r2SCAN+U gives Lu4HfTi3O14 in Cc an E_hull (compound itself excluded from the hull) of 24 meV per atom.